DFT results

According to r2SCAN, the (40-1) surface of Y4CN in C2/m has a surface energy of 1.5 J m-2.